Ca₂Rh₃Ir₃B₄ [P2/m, No. 10] / r2SCAN meta-GGA / total magnetic moment per atom: 0.00 μB per atom
YAlN2 [Pnma] / HSE06 hybrid DFT / calculated E_g (direct): 1.94 eV / calculated E_gap with SO coupling: 1.94 eV
YCo₂Si₂ [I4/mmm, No. 139] / r2SCAN meta-GGA / current spin polarization P (majority minus minority): 0.00 % / ħω_p (minimum over directions): 3.47 eV / largest plasma energy ħω_p along any direction: 5.08 eV / ρλ: 14.9 10⁻¹⁶ Ω m² / ρλ figure of merit along the optimum axis: 10.8 10⁻¹⁶ Ω m² / ρλ along the worst axis: 18.3 10⁻¹⁶ Ω m²
Ca₃Cd₇(OH)₁₀Cl₁₀ [P2/m, No. 10], (001) slab / DD-RSH-CAM, as a correction to r2SCAN+rVV10 / ionization energy (IE) calculated with the DD-RSH-CAM hybrid functional: 10.21 eV / depth of the DD-RSH-CAM conduction band minimum below the vacuum level: 5.82 eV
Li6MnO4 [P42/nmc] / r2SCAN+U / density: 2.64 g/cm^3 / signed distance to the hull of all other phases (positive above): -2 meV/atom
Cd₂TeS [Pmc2₁, No. 26], temperature: 300 / r2SCAN meta-GGA / κ_L along the highest-κ direction at 300 K (r2SCAN, BTE): 3.58 W/(m K) / isotopically pure average lattice thermal conductivity at 300 K (r2SCAN, BTE): 3.29 W/(m K) / four-phonon (4ph) share of scattering among the phonons responsible for heat transport at 300 K from the Peierls–Boltzmann equation in r2SCAN: 22.7 % / phonon mean free path at which the normalized cumulative κ_L reaches 0.5 (BTE with r2SCAN, T = 300 K): 122.2 nm / aa component of the lattice thermal conductivity tensor at 300 K (BTE with r2SCAN force constants): 3.58 W/(m K) / lattice thermal cond. κ_latt ∥ b (T = 300 K, r2SCAN, Boltzmann eq.): 2.91 W/(m K)
Zr₃V₂Si₃C [P6₃/mcm, No. 193], (101̄0) slab / r2SCAN meta-GGA / E_surf: 2.00 J m⁻²
PdPt₂Ag₁₂Au₂₁ [Pmmm, No. 47] / r2SCAN meta-GGA / total magnetic moment per atom: 0.00 μB per atom
Lu₂BeO₄ [Pnma, No. 62] / r2SCAN meta-GGA / B_0: 167 GPa
Li2BeO2 [Ibam] / r2SCAN meta-GGA / total magnetic moment per atom: 0.00 μB per atom
Y3TaO7 [C2221] / r2SCAN meta-GGA / E_f: -3.72 eV atom⁻¹
Hf₅CuSn₃ [P6₃/mcm, No. 193] / r2SCAN meta-GGA / elastic shear modulus: 68 GPa / E: 174 GPa
TaMoSb₃S₄ [P1̄, No. 2], (001) slab / r2SCAN+D4 / work function φ: 4.65 eV
Ta₃WNi₂N [I4₁/amd, No. 141] / r2SCAN meta-GGA / B_0: 278 GPa
HgSb₂O₆ [P3̄1m, No. 162] / r2SCAN+rVV10 / density: 7.61 g/cm^3 / signed distance to the hull of all other phases (positive above): 1 meV/atom / atomisation energy per atom: 3.95 eV atom⁻¹
SrAu₂O₄ [I4₁/a, No. 88] / HSEsol / total magnetic moment per atom: 0.00 μB per atom